Simulation summary

SnCaSr (space group Pnma); r²SCAN; r2SCAN Boltzmann-transport lattice thermal conductivity κl along the best-conducting direction at room temperature: 2.22 W m⁻¹ K⁻¹
AgInS2 (silver indium sulfide) (space group Pna2_1), (011) slab; r²SCAN; surface energy per unit area: 0.45 J m-2